DFT results

Q: What does RPBE//r2SCAN+rVV10 give for the removal of one surface atom as TiO2(g) on rearranged bare C54-TiSi2(001) carrying 15.3 adsorbed O per nm² (surface area of 1.57 nm² per cell) (remark: not checked against measurements; a rebuilt layer, which a real surface needn't reach; an upper bound)?
A: The E_removal (easiest site found, any ligands from the surface) is 6.23 eV.

Task: estimate the HSE06//r2SCAN+rVV10 result for the removal of one surface atom as GeCl4(g) on Ge(111), with one H on each top Ge atom, after replacing 4.8 H per nm² by Cl (1.25 nm² cell) (remark: not checked against measurements; an upper bound).
Answer: E_removal (easiest site found, any ligands from the surface) 4.93 eV

Task: estimate the rev-vdW-DF2//r2SCAN+rVV10 result for the removal of one surface atom as Ag(g) on Br adsorbed on clean Ag(111), coverage 6.9 nm⁻² (surface area of 0.86 nm² per cell) (remark: not checked against measurements; a rebuilt layer, which a real surface needn't reach; an upper bound).
Answer: E_removal (easiest site found, any ligands from the surface) 2.80 eV

Q: What does RPBE//r2SCAN+rVV10 give for the removal of one surface atom as AlBr3(g) on surface obtained from clean α-Al2O3(1-102) by exchanging 6.6 O/nm² for 2 Br apiece (surface area of 1.22 nm² per cell) (remark: not checked against measurements; a rebuilt layer, which a real surface needn't reach; an upper bound)?
A: The E_removal (easiest site found, any ligands from the surface) is -0.13 eV.

Q: What does HSE06//r2SCAN+rVV10 give for the removal of one surface atom as SiBr4(g) on β-Si3N4(10-10) slab, initially clean, following replacement of nitrogen by bromine (1.5 N nm⁻², 3 Br for each) (surface area of 1.32 nm² per cell) (remark: not checked against measurements; a rebuilt layer, which a real surface needn't reach; an upper bound)?
A: The E_removal (easiest site found, any ligands from the surface) is 8.55 eV.

Task: estimate the RPBE//r2SCAN+rVV10 result for the removal of one surface atom as AsCl3(g) on initially bare In0.5Ga0.5As(110), after adsorbing 2.7 Cl per nm² (1.46 nm² cell) (remark: not checked against measurements; a rebuilt layer, which a real surface needn't reach; an upper bound; the alloy is an ordered stand-in).
Answer: E_removal (easiest site found, any ligands from the surface) 2.64 eV

Task: estimate the RPBE//r2SCAN+rVV10 result for the removal of one surface atom as Co(g) on H adsorbed on clean Co(0001), coverage 6.3 nm⁻² (surface area of 0.63 nm² per cell) (remark: not checked against measurements; an upper bound).
Answer: E_removal (easiest site found, any ligands from the surface) 5.62 eV

Q: What does r2SCAN+rVV10 give for the removal of one surface atom as SiF4(g) on initially bare 4H-SiC(11-20), after adsorbing 7.5 F per nm² (1.07 nm² cell) (remark: not checked against measurements; an upper bound)?
A: The E_removal (easiest site found, any ligands from the surface) is 4.05 eV.

Q: What does rev-vdW-DF2//r2SCAN+rVV10 give for the removal of one surface atom as Pd(g) on initially bare Pd(111), after adsorbing 22.9 O per nm² (0.79 nm² cell) (remark: not checked against measurements; a rebuilt layer, which a real surface needn't reach; an upper bound; its electronic state is in doubt; r2SCAN+rVV10's magnetism here may be an artefact)?
A: The E_removal (easiest site found, any ligands from the surface) is 4.55 eV.

Task: estimate the RPBE//r2SCAN+rVV10 result for the removal of one surface atom as H2O(g) on fluorinated bixbyite Y2O3(111), with 3.1 bridging F per nm², after adsorbing 1.0 HF per nm² (1.94 nm² cell) (remark: not checked against measurements; an upper bound).
Answer: E_removal (easiest site found, any ligands from the surface) 3.56 eV

Task: estimate the rev-vdW-DF2//r2SCAN+rVV10 result for the removal of one surface atom as AsF3(g) on initially bare GaAs(110), after adsorbing 3.0 F per nm² (1.35 nm² cell) (remark: not checked against measurements; a rebuilt layer, which a real surface needn't reach; an upper bound).
Answer: E_removal (easiest site found, any ligands from the surface) 3.69 eV

Q: What does r2SCAN+rVV10 give for the removal of one surface atom as NH3(g) on AlN(0001), with OH on three in four of the top Al atoms and H2O on the rest, after adsorbing 6.0 HF per nm² (1.00 nm² cell) (remark: not checked against measurements; a rebuilt layer, which a real surface needn't reach; an upper bound; the polar slab has an unscreened field; the starting surface has a lower form)?
A: The E_removal (easiest site found, any ligands from the surface) is 0.87 eV.

Task: estimate the HSE06//r2SCAN+rVV10 result for the removal of one surface atom as H2O(g) on reconstructed alpha-cristobalite SiO2(101) slab with NH2, 3.7 HCl per nm² adsorbed (surface area of 1.63 nm² per cell) (remark: not checked against measurements; an upper bound; the surface is metastable, as it has a lower form).
Answer: E_removal (easiest site found, any ligands from the surface) 5.09 eV

Task: estimate the rev-vdW-DF2//r2SCAN+rVV10 result for the removal of one surface atom as SiCl4(g) on initially bare Si(111), with adatoms and rest atoms (2×2), after adsorbing 7.8 Cl per nm² (1.53 nm² cell) (remark: not checked against measurements; a rebuilt layer, which a real surface needn't reach; an upper bound).
Answer: E_removal (easiest site found, any ligands from the surface) 3.29 eV

Task: estimate the rev-vdW-DF2//r2SCAN+rVV10 result for the removal of one surface atom as Rh(g) on S adsorbed on clean Rh(100), coverage 13.9 nm⁻² (surface area of 1.15 nm² per cell) (remark: not checked against measurements; a rebuilt layer, which a real surface needn't reach; an upper bound; r2SCAN+rVV10's magnetism here may be an artefact).
Answer: E_removal (easiest site found, any ligands from the surface) 6.53 eV

Task: estimate the r2SCAN+rVV10 result for the removal of one surface atom as W(g) on F adsorbed on clean W(100), coverage 15.0 nm⁻² (surface area of 0.80 nm² per cell) (remark: not checked against measurements; an upper bound; r2SCAN+rVV10's magnetism here may be an artefact).
Answer: E_removal (easiest site found, any ligands from the surface) 10.55 eV

Q: What does rev-vdW-DF2//r2SCAN+rVV10 give for the removal of one surface atom as HfF4(g) on fluorinated m-HfO2(001), 7.6 bridging F nm⁻², after an uptake of 5.7 HF nm⁻² (surface area of 1.05 nm² per cell) (remark: not checked against measurements; a rebuilt layer, which a real surface needn't reach; an upper bound; the starting surface has a lower form)?
A: The E_removal (easiest site found, any ligands from the surface) is 3.82 eV.

Q: What does RPBE//r2SCAN+rVV10 give for the removal of one surface atom as GaF3(g) on GaN(10-10) with one F atop each top-layer Ga and one H atop each top-layer N, after 6.1 HF/nm² uptake (surface area of 0.99 nm² per cell) (remark: not checked against measurements; a rebuilt layer, which a real surface needn't reach; an upper bound)?
A: The E_removal (easiest site found, any ligands from the surface) is 1.13 eV.

Task: estimate the rev-vdW-DF2//r2SCAN+rVV10 result for the removal of one surface atom as CF2(g) on diamond(111), with one H on each top C atom, after replacing 4.6 H per nm² by F (0.88 nm² cell) (remark: not checked against measurements; an upper bound).
Answer: E_removal (easiest site found, any ligands from the surface) 9.29 eV

Q: What does r2SCAN+rVV10 give for the removal of one surface atom as RuF4(g) on F adsorbed on clean Ru(10-10), coverage 6.5 nm⁻² (surface area of 0.92 nm² per cell) (remark: not checked against measurements; an upper bound; its electronic state is in doubt; r2SCAN+rVV10's magnetism here may be an artefact)?
A: The E_removal (easiest site found, any ligands from the surface) is 7.15 eV.

Task: estimate the HSE06//r2SCAN+rVV10 result for the removal of one surface atom as SrCl2(g) on initially bare tetragonal SrTiO3(001), TiO2-ended, after replacing 2.5 O per nm² by 2 Cl each (1.21 nm² cell) (remark: not checked against measurements; an upper bound).
Answer: E_removal (easiest site found, any ligands from the surface) 5.27 eV

Q: What does rev-vdW-DF2//r2SCAN+rVV10 give for the removal of one surface atom as CoO(g) on initially bare Si-Co-Si-trilayer-terminated CoSi2(111) after adsorption of 16.4 O per nm² (surface area of 1.10 nm² per cell) (remark: not checked against measurements; a rebuilt layer, which a real surface needn't reach; an upper bound; r2SCAN+rVV10's magnetism here may be an artefact; the slab may be too thin)?
A: The E_removal (easiest site found, any ligands from the surface) is 8.54 eV.

Task: estimate the r2SCAN+rVV10 result for the removal of one surface atom as Ta(g) on Cl adsorbed on clean Ta(110), coverage 3.3 nm⁻² (surface area of 0.92 nm² per cell) (remark: not checked against measurements; an upper bound).
Answer: E_removal (easiest site found, any ligands from the surface) 10.09 eV

Q: What does rev-vdW-DF2//r2SCAN+rVV10 give for the removal of one surface atom as SiCl4(g) on amorphous Si2N2O with 1.7 NH2/nm², 3.4 OH/nm² and 3.4 NH/nm², after uptake of 3.4 HCl/nm² (surface area of 1.18 nm² per cell) (remark: not checked against measurements; a rebuilt layer, which a real surface needn't reach; an upper bound; one patch of a glass that a learned potential made; the starting surface has a lower form)?
A: The E_removal (easiest site found, any ligands from the surface) is 5.62 eV.

Task: estimate the RPBE//r2SCAN+rVV10 result for the removal of one surface atom as Ni(g) on S/NiSi(010) (coverage 14.2 atoms nm⁻², clean starting surface, Pnma cell with b shortest) (surface area of 1.13 nm² per cell) (remark: not checked against measurements; a rebuilt layer, which a real surface needn't reach; an upper bound; the starting surface has a lower form).
Answer: E_removal (easiest site found, any ligands from the surface) 4.52 eV

Task: estimate the r2SCAN+rVV10 result for the removal of one surface atom as GeH4(g) on 8.2 H atoms nm⁻² on initially bare Si0.5Ge0.5(100) with p(2×2) buckled dimers (surface area of 1.23 nm² per cell) (remark: not checked against measurements; a rebuilt layer, which a real surface needn't reach; an upper bound; one random arrangement of the alloy).
Answer: E_removal (easiest site found, any ligands from the surface) 4.41 eV

Q: What does rev-vdW-DF2//r2SCAN+rVV10 give for the removal of one surface atom as H2O(g) on initially clean (010) facet of α-phase MoO3 with HBr adsorbed to a surface density of 1.5 × 10¹⁴ molecules/cm² (surface area of 1.29 nm² per cell) (remark: not checked against measurements; an upper bound; the slab may be too thin)?
A: The E_removal (easiest site found, any ligands from the surface) is 0.93 eV.

Task: estimate the rev-vdW-DF2//r2SCAN+rVV10 result for the removal of one surface atom as TiBr4(g) on (001)-oriented anatase-phase TiO2 with HBr adsorbed on its previously bare surface at an areal density of 10.9 nm⁻² (surface area of 1.28 nm² per cell) (remark: not checked against measurements; a lower structure may exist; a rebuilt layer, which a real surface needn't reach; an upper bound; the starting surface has a lower form).
Answer: E_removal (easiest site found, any ligands from the surface) 0.95 eV

Task: estimate the RPBE//r2SCAN+rVV10 result for the removal of one surface atom as Mo(g) on Br adsorbed on clean Mo(100), coverage 2.5 nm⁻² (surface area of 0.79 nm² per cell) (remark: not checked against measurements; an upper bound; r2SCAN+rVV10's magnetism here may be an artefact).
Answer: E_removal (easiest site found, any ligands from the surface) 6.01 eV

Q: What does RPBE//r2SCAN+rVV10 give for the removal of one surface atom as Al(g) on I adsorbed on clean Al(100), coverage 0.8 nm⁻² (surface area of 1.27 nm² per cell) (remark: not checked against measurements; an upper bound)?
A: The E_removal (easiest site found, any ligands from the surface) is 3.27 eV.

Q: What does RPBE//r2SCAN+rVV10 give for the removal of one surface atom as ZrCl(g) on ZrN(100) slab, initially bare, with Cl surface coverage of 2.4 atoms per square nanometre (surface area of 0.84 nm² per cell) (remark: not checked against measurements; an upper bound)?
A: The E_removal (easiest site found, any ligands from the surface) is 7.42 eV.

Task: estimate the rev-vdW-DF2//r2SCAN+rVV10 result for the removal of one surface atom as Cu(g) on initially bare Cu(100), after adsorbing 11.8 S per nm² (1.01 nm² cell) (remark: not checked against measurements; a rebuilt layer, which a real surface needn't reach; an upper bound).
Answer: E_removal (easiest site found, any ligands from the surface) 3.84 eV